DFT results

[r2SCAN+rVV10 with HSE06 band edges] 2D heterostructure PtTe2/HfSSe (remark: unreliable, as it has next to no gap; this method failed a lab check: barrier for holes): Ev(HfSSe) - Ev(PtTe2) = -1.396 eV